Simulation summary

According to r2SCAN, the (010) surface of Sc4InN5 (space group Immm) (9.0 Å film) has a VBM depth below vacuum of 4.00 eV.